DFT results

Formula & System & Method & Remark & ¹⁷O quadrupole coupling C_Q (eQV_zz/h) [MHz] \\
\hline
a-InGaZnO$_4$ (cooling rate 3 K/ps) & O atom (bonded to 1 In and 2 Zn; 3.77 Å from the defect) at an O vacancy (charge 0; the missing O was bonded to 1 In and 2 Ga; nearest metals Ga at 1.5 Å, Ga at 1.7 Å, In at 2.4 Å, In at 3.2 Å and Ga at 3.6 Å) & HSE06 on r2SCAN geometries & such values missed their lab check; a learned potential made the glass & 1.35 \\